Computed values

[LAK] ZnCo₂W (P4/mmm, tetragonal): electronic DOS in a window of about ±0.2 eV centered on the Fermi energy = 0.599 states/eV per atom, average Fermi velocity = 4.769 10⁵ m/s
[GGA-PBEsol] GaAlHf₆N₂ (Amm2, orthorhombic), +1.6% uniaxial deformation along [001]: electronic DOS in a window of about ±0.2 eV centered on the Fermi energy = 0.473 states/eV per atom, E_strain = 2.159 meV atom⁻¹, σ (uniaxial, tension positive) = 2.679 GPa